[r2SCAN+rVV10] GeSb2Se4 in R3m: me* in the ab plane = 0.33 m₀, me* along c = 0.79 m₀